Computed values

TASK run on Be2MgSe3 in Cc, (010) face, film thickness 17.3 Å finished: ionisation energy = 6.14 eV
r2SCAN meta-GGA run on Te2Se, neutral antisite Se on the Te sublattice (Se(Te)) (3-fold site) in a sheet, 48 atoms/cell (remark: doubtful) finished: ionisation energy = 5.90 eV